Simulation summary

Task: estimate the r²SCAN result for Cu<sub>2</sub>InLa (space group No. 51).
Answer: E<sub>f</sub> -0.33 eV/atom